formula & space group & system & method & remark & result \\
\hline
protonolysis reaction SiH(CH3)3(g) + CH3CH2OH(g) → SiH(CH3)2(OCH2CH3)(g) + CH4(g) & - & - & r2SCAN-D4//ωB97X-D3(BJ) & the same calculation in ωB97M-V missed its lab check on activation energies & ΔH‡(298 K) relative to separated reactants on the singlet surface 159.5 kJ mol⁻¹ \\
hydroxylated anatase TiO2(001) with 4.7×10¹⁴ cm⁻² terminal OH groups & - & reaction O-H* + TiBr4 → O-TiBr3* + HBr (first ligand exchange), slab model with a 1.28 nm² lateral cell & transition-state theory on RPBE//r2SCAN+rVV10 & r2SCAN+rVV10 missed its lab check on barriers; a lower path may exist & log10 of the gas-surface reaction rate in s⁻¹ per free site at a reactant gas pressure of 1 Torr and 100 °C -20.8; log10 of the gas-surface reaction rate in s⁻¹ per free site at a reactant gas pressure of 1 Torr and 200 °C -16.4; log10 of the gas-surface reaction rate in s⁻¹ per free site at a reactant gas pressure of 1 Torr and 300 °C -13.5; log10 of the gas-surface reaction rate in s⁻¹ per free site at a reactant gas pressure of 1 Torr and 400 °C -11.4 \\
cleavage of SiH2I2* into SiHI2* and H* on CoSi(100) with Co/Si termination and 1.9 preadsorbed EtCp per nm² & - & slab area 1.56 × 10⁻¹⁴ cm² per cell & r2SCAN+rVV10//rev-vdW-DF2 & the same calculation in rev-vdW-DF2 missed its lab check on clean surfaces' barriers; the slab's lower magnetic state isn't used; the clean surface's cell may differ in width; the clean surface's value is doubtful & transition-state energy relative to that on the clean surface, both referenced to the gas phase -0.31 eV \\
calcium- and tin-codoped wurtzite GaN, with 4.17% and 4.17% of cation sites occupied, respectively & - & cell and ions relaxed to zero stress, single Ga44Ca2Sn2N48 SQS cell & hybrid DFT (HSE06) & this method missed its lab check & calculated E_gap (counting any defect levels) 2.90 eV \\
AlN(10-10) surface with each top-layer Al capped by one NH2 and each top-layer N by one H & - & band of the antisymmetric N-H stretch of hydrogen-bonded NH2 bonded to Al and Hf (one mode per cell) at the reacting site after the step N-H* + N-Hf(NH2)3* → (N)2Hf(NH2)2* + NH3 (earlier: HfCl4 binds at N-H and loses Cl as HCl, then NH3 replaces the grafted group's Cl with NH2, releasing HCl (three times)), computational cell 0.9 nm² in area & DFT-PBEsol & the product may have lower forms & mean bond length ⟨r⟩ of the stretching bonds 1.038 Å \\
a-GaZnO (Ga:Zn = 5:1) & - & O atom (bonded to 2 Ga and 1 Zn at 1.82 to 2.28 Å), melt-quench model no. 5, without defects & DFT (r2SCAN) & such values missed their lab check; a learned potential made the glass & oxygen-17 quadrupolar coupling C_Q 4.94 MHz; quadrupole asymmetry parameter η 0.61 \\
the aqueous oxidation of the Ge-Si bond of GeH2(OH)-SiH3 (a cluster model of SiGe) by H2O2 with HF & - & 3 further explicit waters, etchant at 1 mol/L, its parts already together, multistep oxidation & ωB97M-V/SMD//B3LYP-D4 & this method missed its lab check; ωB97M-V's barriers for Ge and SiGe are far above those from measured etch rates & free energy of activation ΔG_act (25 °C, max. rise from reactants or any prior minimum) 78.7 kJ mol⁻¹; log10 of the Eyring rate constant per bond (s⁻¹) at 25 °C and 1 M preassociated etchant -1.0 \\
Al(CH3CH(CH2)CH3)2(EtCp) adsorbed on Al-terminated Ni2Al3(10-11) & - & - & r2SCAN+rVV10//rev-vdW-DF2 & the same calculation in rev-vdW-DF2 missed its lab check on binding energies; an adsorbate's ring lies on the surface, and has nearly left its metal & harmonic Gibbs free energy of adsorption at 10 Pa and 200 °C -0.73 eV; harmonic Gibbs free energy of adsorption at 10 Pa and 300 °C -0.40 eV; harmonic Gibbs free energy of adsorption at 10 Pa and 400 °C -0.07 eV \\
bare Ag(111) & - & ordered monolayer of the phosphonic acid C6H7O3P (R-PO(OH)2 → RPO3* + H2, R = phenyl) & optB88-vdW on rev-vdW-DF2 geometries & not checked against measurements; a small difference, which magnifies errors & incremental reaction energy per added molecule (3.47 → 3.97 nm⁻², negative if exothermic) 1.5 eV; incremental reaction energy per added molecule (3.97 → 4.63 nm⁻², negative if exothermic) -0.2 eV \\
the reaction vtms* → Si(CH3)2(CHCH2)* + CH3* on Al/Cu-terminated η2-CuAl(001) (axes b < c < a) & - & vtms: vinyltrimethylsilane, SiC5H12 & r2SCAN+rVV10//rev-vdW-DF2 & the same calculation in rev-vdW-DF2 missed its lab check & barrier height from the adsorbed reactant to the transition state 1.64 eV; apparent activation barrier, referenced to the gas-phase reactant -0.03 eV \\
Si-O bond rupture in the Si(C6H5)(OH)2-OSiH3 model cluster by H3PO4-assisted water attack in aqueous solution, representing a low-k film or a silane monolayer & - & explicit solvation by 3 further H2O, 1 mol dm⁻³ etchant, by an associative mechanism & ωB97M-V/SMD//B3LYP-D4 & this method missed its lab check; the change with temperature is unreliable & free energy of activation ΔG_act (80 °C, max. rise from reactants or any prior minimum) 100.9 kJ mol⁻¹; base-10 logarithm of the per-bond Eyring rate in s⁻¹ at 80 °C and an etchant concentration of 1 mol L⁻¹ -2.1; free energy of activation ΔG_act (160 °C, max. rise from reactants or any prior minimum) 120.1 kJ mol⁻¹; base-10 logarithm of the per-bond Eyring rate in s⁻¹ at 160 °C and an etchant concentration of 1 mol L⁻¹ -1.5 \\
tungsten silicide & No. 139 & Pd solute, rich limits from the elemental reference phases or the onset of spontaneous vacancy formation, neglecting secondary compound phases & PBEsol on r2SCAN geometries & not checked against measurements; may not be converged with the cell's size; this route is in doubt & equilibrium activation energy for diffusion by the interstitial mechanism, relative to its most stable site (W-rich limit) 6.40 eV; equilibrium activation energy for diffusion by the interstitial mechanism, relative to its most stable site (Si-rich limit) 7.12 eV \\
PtAl2 & Fm-3m & I trapped at a vacancy of Pt, I next to 8 Al & RPBE on rescaled r2SCAN geometries & not checked against measurements; the lowest interstitial has a host atom off its site, which may take a high barrier to reach; in the undisturbed crystal it would dissolve less, bind to vacancies much more strongly and perhaps move faster & Eb of interstitial I to the vacancy (no ZPE, Eb > 0 for attraction) 2.50 eV; trapping energy of interstitial iodine at the vacancy (positive if trapping is favourable, including r2SCAN zero-point energy) 2.50 eV \\
baddeleyite-type hafnium dioxide & - & complex of a Ta atom occupying a Hf lattice site and a H interstitial defect, total magnetic moment 0 μB for q = 0 and 1 μB for q = -1 & DD-r2SCAN & such barriers missed their lab check, and real ones can be far lower & Marcus electron-capture barrier, q = 0 0.02 eV \\
β-Si3N4(0001) with 6.0 NH2 and 6.0 NH per nm² & - & band of the antisymmetric N-H stretch of hydrogen-bonded NH2 bonded to Si (one mode per cell) at the reacting site after the step N-H* + Si(nPr)(OMe)3 → N-Si(nPr)(OMe)2* + MeOH, 1.5 nm² cell & DFT-PBEsol & such values missed their lab check in r2SCAN+rVV10; the product may have lower forms & wave number (harmonic) 3474 1/cm \\
a-InGaZnO (In:Ga:Zn = 5:1:3) & - & O atom (neighbours Zn at 1.97 Å (which has 4 O), Zn at 2.10 Å (5 O), In at 2.10 Å (6 O), In at 2.15 Å (5 O)), melt-quench model no. 6, without defects & r2SCAN ΔSCF & not checked against measurements; a learned potential made the glass & XPS chemical shift ΔEb of the O 1s level relative to its mean in the defect-free film -0.06 eV \\
diffusion of the interstitial C along the Σ7 (321)[-111] symmetric tilt grain boundary in CsCl-type RuAl & - & - & DFT (r2SCAN) & not checked against measurements & segregation energy relative to the same defect in bulk RuAl (negative = favourable) -1.17 eV \\
(101)-oriented alpha-cristobalite SiO2 with 4.9 Q3 Si-OH surface sites per nm² & - & band of the O-H stretch of hydrogen-bonded OH bonded to Si (the 3rd highest in wavenumber of 4 such; one mode per cell) at the reacting site before the step Si-O-H* + HfCl4 → Si-O-HfCl3* + HCl (earlier: SiCl4 binds at O-H and loses Cl as HCl, then H2O replaces the grafted group's Cl with OH, releasing HCl (three times)), computational cell 1.6 nm² in area & DFT-PBEsol & not checked against measurements & IR intensity per cell from the dynamic dipole normal to the surface 120 km/mol \\
amorphous InGaZnO4 cooled from the melt at 3 K/ps & - & Zn atom (bonded to 5 O; 2.50 Å from the defect) at interstitial H (charge +1; as a hydroxyl; nearest metals Zn at 2.3 Å, Zn at 2.4 Å, Zn at 2.5 Å, Ga at 2.6 Å and In at 2.9 Å) & HSE06 on r2SCAN geometries & such values missed their lab check; a learned potential made the glass; includes a lasting rearrangement of the glass; the sign means little, as η is near 1 & ⁶⁷Zn C_Q -11.1 MHz \\
0.25 ML O(fcc)/Ir(111)-(2×2) & - & C atom (in C3CoNO4; bonded to O, and to O and Ir of the surface) of reacted Co(CO)3(NO) (split into C2CoNO3 (on Ir) and CO (on Ir and O)), surface concentration Γ = 0.98 nm⁻² & r2SCAN+rVV10 & other products may be lower & interatomic distance between bonded C and O atoms 1.25 Å; adsorbate–surface C–O bond length 1.28 Å; adsorbate–surface C–Ir bond length 2.05 Å; height relative to the topmost heavy atom of the surface before adsorption 0.7 Å \\
diamond-cubic germanium & No. 227 & Cd substitutional, at the measured lattice, charge 0, spin 1, about C3v symmetry, nucleus: Ge with 4 Ge at 2.45 to 2.46 Å, 3.94 Å from the atom with the most spin, mean of 6 alike & hybrid DFT (HSE06) & probably depends on the cell's size; sensitive to the k-mesh & site spin magnetisation (Voronoi-cell integration) 0.034 electrons; s contribution to the site's PAW-sphere spin magnetisation 0.001 electrons; PAW-sphere p spin population of the atom 0.021 electrons; d-orbital spin population in the atom's PAW sphere 0.001 electrons \\
formation of Al(SiHClCH3)(CH3)Cl from Al(CH3)2Cl and SiHCl via gas-phase insertion & - & - & ωB97X-D3(BJ) & - & internuclear distance R(Al-C) of the ruptured bond in the reaction product 3.63 Å; Al–C Mayer bond order in the product (broken bond) 0.00; r(Al–Si) for the bond formed in the product 2.43 Å; Mayer bond index for the Al-Si bond formed in the product 0.88; r(Si–C) for the bond formed in the product 1.87 Å; Mayer bond index for the Si-C bond formed in the product 1.13 \\
a-InGaZnO (In:Ga:Zn = 2:1:3) & - & O atom (bonded to 1 In, 1 Ga and 1 Zn; 2.11 Å from the defect) at interstitial H (charge +1; as a hydroxyl; nearest metals Ga at 2.5 Å, In at 2.5 Å, Ga at 2.8 Å, Zn at 2.9 Å and In at 2.9 Å) & DFT (r2SCAN) & not checked against measurements; a learned potential made the glass; without the cell's charged background, about 0.2 eV higher per unit of positive charge; with the core hole its sign may differ & initial-state ΔBE(O 1s) vs. the O mean in the defect-free film 0.29 eV; O 1s binding energy shift in the initial-state approximation, relative to the same atom without the defect 0.29 eV \\
cobalt disilicide & No. 225 & (111) cleavage with C occupying interstitial sites on the fracture plane, fluorite prototype, 2.05 C/nm² or 1 per 4 primitive cells in the plane, uncharged cell, cleavage between planes with d = 1.53 Å, Si outermost on both fracture surfaces & DFT (r2SCAN) & - & cleavage stress σ at an opening of 0.25 Å (unrelaxed) 25.5 GPa; cleavage stress σ at an opening of 0.45 Å (unrelaxed) 29.5 GPa; cleavage stress σ at an opening of 0.65 Å (unrelaxed) 27.3 GPa; cleavage stress σ at an opening of 0.9 Å (unrelaxed) 21.3 GPa; cleavage stress σ at an opening of 1.4 Å (unrelaxed) 8.34 GPa; cleavage stress σ at an opening of 2.2 Å (unrelaxed) 2.17 GPa \\
amorphous In-Ga-Zn oxide (In:Ga:Zn = 1:1:2) & - & O atom (of a hydroxyl; neighbours Zn at 2.08 Å (which has 4 O), Zn at 2.11 Å (4 O), In at 2.13 Å (5 O); H at 0.988 Å; 0.99 Å from the defect) at interstitial H (charge +1; as a hydroxyl; nearest metals Zn at 2.4 Å, Zn at 2.6 Å, Ga at 2.6 Å, In at 2.8 Å and Ga at 2.8 Å), 1 eV broadening, energy scale calibrated to ZnO's measured peak & LAK with a full core hole on r2SCAN geometries & such values missed their lab check; a learned potential made the glass & O K-edge absorption onset at a cross section of 0.25 Mb 533.37 eV; O K-edge XAS centroid (528–548 eV) 539.50 eV; photon energy at the only peak of the oxygen K-edge X-ray absorption spectrum 539.0 eV \\
•Si≡N3 defect near the Si3N4/GaN(1-100) interface & - & depth in a-Si3N4 = 5.0 Å, relative to interface 2 & DFT (r2SCAN) & one site in one model; the same calculation in HSE06 missed its lab check & disproportionation energy U_eff for 2 D^q → D^(q+1) + D^(q−1), q = 0 0.10 eV \\
a-InGaZnO (In:Ga:Zn = 1:3:2) & - & Ga atom (bonded to 4 O; 3.29 Å from the defect) at interstitial H (charge -1; as H on metal; nearest metals Ga at 1.6 Å, Zn at 1.8 Å, Ga at 3.1 Å, In at 3.2 Å and Ga at 3.3 Å) & DFT (r2SCAN) & such values missed their lab check; a learned potential made the glass; usually not the lowest form at this charge & ⁷¹Ga QCC (C_Q) 12.6 MHz; quadrupole asymmetry parameter η 0.11 \\
excess Mo atom in non-crystalline Y2O3 & - & most stable site in each amorphous cell, cell-averaged & PBEsol on r2SCAN geometries & not checked against measurements; a learned potential made the glass; this method may prefer other sites & ε(5+/4+) − Ev 1.29 eV; ε(4+/3+) − Ev 2.16 eV; ε(1+/0) − Ev 3.11 eV \\
Ga2O3 in the amorphous phase & - & O atom (bonded to 3 Ga; 3.24 Å from the defect) at an O vacancy (charge 0; the missing O was bonded to 3 Ga; nearest metals Ga at 1.4 Å, Ga at 1.5 Å, Ga at 2.3 Å, Ga at 3.3 Å and Ga at 3.3 Å) & DFT (r2SCAN) & such values missed their lab check; a learned potential made the glass & oxygen-17 quadrupolar coupling C_Q 5.39 MHz; quadrupole asymmetry parameter η 0.62 \\
a-GaZnO (Ga:Zn = 1:5) & - & O atom (bonded to 4 Zn; 3.75 Å from the defect) at interstitial H (charge -1; as H on metal; nearest metals Zn at 1.8 Å, Zn at 1.8 Å, Zn at 2.6 Å, Zn at 2.8 Å and Zn at 2.8 Å) & LAK on r2SCAN geometries & such values missed their lab check; a learned potential made the glass; usually not the lowest form at this charge; the sign means little, as η is near 1 & oxygen-17 quadrupolar coupling C_Q -1.19 MHz \\
Ni(CH2CHCH2)2 adsorbed on Al/Ni-terminated NiAl(110) precovered with 6.4 CH3 per nm² & - & 0.94 nm² cell & RPBE//rev-vdW-DF2 & the same calculation in rev-vdW-DF2 missed its lab check on clean surfaces; it binds differently on the clean surface & change in adsorbate binding energy from the clean surface (positive = weakened, negative = strengthened) -0.22 eV \\
reaction [CH3][N]1[SiH]2[N]([CH3])[C]12[CH3]* → [CH3][N]1[Si]2[N]([CH3])[C]12[CH3]* + H* on Ni/Si-terminated NiSi(010) (axes b < a < c) & - & - & rev-vdW-DF2 & this method missed its lab check; it probably has a faster way to split & apparent activation barrier, referenced to the gas-phase reactant -2.66 eV \\